DFT results

Compound & Symmetry & Functional & Mean atomic volume [Å^3/atom] \\
\hline
CaCo2Si2 & No. 139 & PET-OMat-S (machine-learned potential) & 15.0 \\
K2Cd3SnP4 & Cm & PBEsol & 25.3 \\
Zn2Al3GaSe8 & R-3m & PBEsol & 21.2 \\
Ba2Sr4MgIn & No. 99 & PBEsol & 44.6 \\